{"formula": "Si", "sg": "Fd-3m", "case": "interstitial Be at the 90° Shockley partial, Burgers vector 1/6⟨112⟩, line along ⟨110⟩, glide plane (111), core structure: glide set, with the single-period reconstruction, one defect per 15.4 Å of line", "xc": "DFT-r2SCAN", "distance between beryllium and its closest atom in the bulk, charge +1 [Å]": 2.29, "Löwdin atomic charge on Be in the bulk (q = +1) [e]": 1.52, "Hirshfeld magnetic moment of Be in the bulk in charge state +1 [μB]": 0.21}
{"formula": "AlN", "sg": "P63mc", "case": "Be on Al's site at the threading screw (c-type) dislocation, Burgers vector [0001], line along [0001], lowest core structure found, one defect per 10.0 Å of line", "xc": "DFT-r2SCAN", "nearest-neighbor distance of Be at the dislocation core, charge state -1 [Å]": 1.57, "Löwdin charge on Be at the dislocation core in charge state -1 [e]": 1.58, "distance of the lowest-energy site from the dislocation core centre, charge state -1 [Å]": 0.9, "ΔV/V (Voronoi) of its most favorable site in the clean core (q = -1) [%]": 11.7}